Crystal & Space group & Case & Theory & Remark & Result \\
\hline
TiNb$_{2}$Sn & P4$_{2}$/mmc & - & PBEsol+SOC & - & density of states within about 0.2 eV of the Fermi level 1.588 states/eV per atom \\
ZrIr2Pt & P4/mmm & - & r2SCAN & - & formation energy -0.92 eV/atom \\
MnFe$_{2}$Pd$_{2}$Ni$_{7}$ & Pmm2 & - & PBEsol & - & magnetic moment 1.18 μB/atom \\
rock-salt LuBi & Fm-3m & -1.5% uniaxial strain along [001] & r2SCAN & - & lowest optical phonon at the zone centre (negative if imaginary) 115.2 cm⁻¹ \\
InSbS$_{3}$ & P3m1 & - & rVV10 & - & volume 24.4 Å³/atom \\
InGaSeTe & P-6m2 & - & LDA & - & volume 27.9 Å³/atom \\
Al$_{5}$Sb$_{4}$As & R-3m & - & PBEsol & without LO-TO splitting & highest zone-center phonon 274 cm-1 \\
SnCd3SeTe3 & Amm2 & +1.5% shear strain between [100] and [010] & HSE06 & - & mean distance to the nearest neighbour 2.811 Å; shortest distance from Cd to its first shell of neighbours 2.695 Å; longest distance from Cd to its first shell of neighbours 2.985 Å \\
NiCu2 & Cmmm & - & EAM (force field) & - & volume 11.5 Å³/atom \\
InSbS$_{3}$Se & P1 & - & r2SCAN & - & electron effective mass 0.39 m_e \\
La$_{2}$TaN$_{3}$O & Immm & - & HSE06 & - & volume 14.7 Å³/atom \\
sulfur dioxide & Cc & - & LAK & - & hole mass (harmonic mean over directions) 4.503 m_e \\